DFT results

* In1 N4 Sc2 Y1(100) surface [No. 119], d$_{slab}$ = 11.6 Å: DFT (PBEsol) IP 3.77 eV
* Ac1 Cl3 [No. 176], strontium dopant on an actinium site, with 25% strontium: r2SCANh calculated largest E$_{g}$ near the Fermi energy 6.249 eV, calculated energy of the lowest unoccupied state relative to the highest occupied state 0.000 eV
* Hf1 N3 Zr2 [No. 139]: MACE-MPA-0 (machine-learned potential) isotropic shear modulus μ (Hill approximation) 127.6 GPa, Hill Young's modulus E$_{H}$ 328.7 GPa, elastic stiffness constant C$_{11}$ 422.9 GPa, elastic stiffness constant C$_{12}$ 213.7 GPa, elastic stiffness constant C$_{13}$ 143.7 GPa, elastic stiffness constant C$_{33}$ 478.3 GPa
* Ge1 Ni1 Si1(110) surface [No. 216], d$_{slab}$ = 3.9 Å: DFT (PBE) E$_{vac}$ − E$_{F}$ 4.31 eV
* Ag3 Ca3 P2 Sb1 [No. 189]: DFT (PBEsol) bulk elastic modulus 70 GPa
* C2 Hf2 O1 Ti1(110) surface [No. 139], d$_{slab}$ = 6.8 Å: WC calculated band gap E$_{g}$ 0.00 eV
* C11b Ti$_{2}$Pd(110) surface, d$_{slab}$ = 6.6 Å: DFT-LDA calculated band gap E$_{g}$ 0.00 eV
* Mo1 Ti1, (010) thin film, thickness ≈ 12 Å, indexed as {110} in the underlying cubic cell: DFT (PBEsol) D(E) averaged from about 0.2 eV below to about 0.2 eV above E$_{F}$ 1.230 states/eV per atom
* C40 VSi2 [P6422], (0001) surface, 10.5 Å film: BLYP net magnetization 0.20 μB per atom
* Na1 Tl1, (001) thin film, film thickness ~8 Å: revPBE+D3(BJ) D(E) averaged from about 0.2 eV below to about 0.2 eV above E$_{F}$ 0.648 states/eV per atom
* ordered Cd$_{0.5}$Hg$_{0.5}$S$_{0.5}$Se$_{0.5}$ [No. 160]: DFT (PBE) cell length a 4.312 Å, cell parameter along the c axis 21.14 Å, calculated density 6.204 g cm⁻³, average nearest-neighbor distance ⟨d$_{NN}$⟩ 2.618 Å, smallest interatomic separation 2.594 Å
* Cd1 In1 O4 Sc1(11$\bar{2}$0) surface [No. 160], d$_{slab}$ = 3.5 Å: DFT-LDA (remark: doubtful: it includes the strain energy of another functional's geometry) surface energy per unit area 1.03 J m-2
* Zr3RuW2Si3 [Amm2], (010) surface, 12.2 Å film: PET-OMat-S (machine-learned potential) surface energy per unit area 2.49 J m-2
* InSb3Te6 [R3m], Cl substituting for Te (site 2 of 6), 1 in 24: r2SCAN+D3(BJ) (remark: doubtful) D(E) averaged from about 0.4 eV below to about 0.4 eV above E$_{F}$ 0.176 states/eV per atom
* Li2 Ru1 Sb2(010) surface [No. 63], d$_{slab}$ = 21.0 Å: DFT-LDA D(E) averaged from about 0.2 eV below to about 0.2 eV above E$_{F}$ 0.420 states/eV per atom
* Br1 I1 Nb1 O1 [No. 5]: DFT (PBE) (remark: doubtful: it includes the strain energy of another functional's geometry) E$_{form}$ -1.53 eV/atom
* ordered Sn$_{0.5}$Ge$_{0.5}$Se$_{0.5}$Te$_{0.5}$ [No. 6]: rVV10 cell length a 4.757 Å, b-axis length 4.232 Å, cell parameter along the c axis 11.80 Å, calculated density 5.563 g cm⁻³, average nearest-neighbor distance ⟨d$_{NN}$⟩ 2.776 Å, conventional unit cell angle β 91.22 deg
* ordered W$_{0.5}$Mo$_{0.5}$Te$_{2}$ [No. 187], neutral hydrogen at an interstitial site, 24-atom host supercell: rev-vdW-DF2 displacement d$_{max}$ of the most displaced host atom 0.081 Å
* WSiC2 [P3m1], (11-20) surface, 6.2 Å film: r2SCAN meta-GGA (remark: doubtful: it includes the strain energy of another functional's geometry) surface energy per unit area 2.09 J m-2
* ordered Cd$_{0.8}$Hg$_{0.2}$S$_{0.2}$Se$_{0.8}$ [No. 160]: PET-OMat-S (machine-learned potential) bulk elastic modulus 45 GPa
* S4 Sn1 Sr2 [No. 40], neutral vacant sulfur site (3-fold site), supercell size: 28 atoms, reference: pure elements: r2SCAN meta-GGA formation energy E$_{f}$ 1.74 eV
* ordered In$_{0.5}$Ga$_{0.5}$AlO$_{3}$ [No. 146]: r2SCAN meta-GGA calculated largest E$_{g}$ near the Fermi energy 3.930 eV, calculated energy of the lowest unoccupied state relative to the highest occupied state 3.930 eV
* ordered Sn$_{0.2}$Ge$_{0.2}$Si$_{0.6}$ [No. 160], antimony dopant on a silicon site (site 2 of 6), 1 out of 18: rev-vdW-DF2 (remark: doubtful: it includes the strain energy of another functional's geometry) ΔE$_{sub}$ 0.72 eV
* Br4 Ca1 Cd1 [No. 10], nanosheet, 3 monolayers: PBE+D3 calculated band gap E$_{g}$ 3.18 eV